According to EAM (force field), Au7Pd4 [P-1] (remark: without LO-TO splitting) has a highest optical phonon frequency at Γ of 156 cm⁻¹.

At the PBEsol level, AsInMg2N4 [Pmn2_1] shows an εs of 9.7.

According to vdW-DF2, Ba2F6Mg(10-10) [P-3m1] (9.9 Å film) (remark: doubtful: the result may have an error that comes from the set-up or the analysis) has an electron affinity of 1.94 eV.

According to HSE06, AuH2Li [R-3m] has an electron effective mass m* of 0.12 m0.